At the r2SCAN level, Y5PS5 in C2/m, no. 12 shows an electrons per atom (filled shells, Y 4d) of 2.0, an electrons per atom (filled shells, P 3p) of 4.0, a band centre from the Fermi level (filled shells, P 3p) of -3.48 eV, an electrons per atom (filled shells, S 3p) of 4.7 and a band centre from the Fermi level (filled shells, S 3p) of -4.50 eV.

At the r2SCAN+rVV10 level, C12H11NO6 in P-1, no. 2 shows an electrons per atom (filled shells, N 2p) of 1.9 and a band centre from the valence band top (filled shells, N 2p) of -7.59 eV.

According to r2SCAN, Sc8PtIn3 in P6_3mc, no. 186 has an electrons per atom (filled shells, Sc 3d) of 1.8, a band centre from the Fermi level (filled shells, Sc 3d) of -1.61 eV, an electrons per atom (filled shells, Pt 5d) of 8.8, a band centre from the Fermi level (filled shells, Pt 5d) of -4.08 eV, an electrons per atom (filled shells, In 5s) of 1.3 and a band centre from the Fermi level (filled shells, In 5s) of -6.10 eV.

According to r2SCAN, CaIr4Zn8 in I4/mmm, no. 139 has an electrons per atom (filled shells, Ir 5d) of 8.6, a band centre from the Fermi level (filled shells, Ir 5d) of -2.68 eV, an electrons per atom (filled shells, Zn 3d) of 10 and a band centre from the Fermi level (filled shells, Zn 3d) of -7.41 eV.

At the r2SCAN+rVV10 level, NaLiHgSe2 in C2/m, no. 12 shows an electrons per atom (filled shells, Hg 5d) of 9.9, a band centre from the valence band top (filled shells, Hg 5d) of -6.46 eV, an electrons per atom (filled shells, Se 4p) of 5.2 and a band centre from the valence band top (filled shells, Se 4p) of -1.76 eV.

According to r2SCAN, Ca4In3Ge in P4/mmm, no. 123 has an electrons per atom (filled shells, In 5s) of 1.6, a band centre from the Fermi level (filled shells, In 5s) of -5.32 eV, an electrons per atom (filled shells, In 5p) of 2.7, a band centre from the Fermi level (filled shells, In 5p) of -1.64 eV, an electrons per atom (filled shells, Ge 4s) of 1.8 and a band centre from the Fermi level (filled shells, Ge 4s) of -8.16 eV.

At the r2SCAN level, YNi2Zn4 in P42/mnm shows an electrons per atom (filled shells, Y 4d) of 2.5, a band centre from the Fermi level (filled shells, Y 4d) of -2.64 eV, an electrons per atom (filled shells, Ni 3d) of 9.1, a band centre from the Fermi level (filled shells, Ni 3d) of -1.76 eV, an electrons per atom (filled shells, Zn 3d) of 10 and a band centre from the Fermi level (filled shells, Zn 3d) of -7.50 eV.

According to r2SCAN, Sc3Cu8In in P3m1 has an electrons per atom (filled shells, Sc 3d) of 1.9, a band centre from the Fermi level (filled shells, Sc 3d) of -2.18 eV, an electrons per atom (filled shells, Cu 3d) of 9.7, a band centre from the Fermi level (filled shells, Cu 3d) of -3.33 eV, an electrons per atom (filled shells, In 5s) of 1.3 and a band centre from the Fermi level (filled shells, In 5s) of -6.31 eV.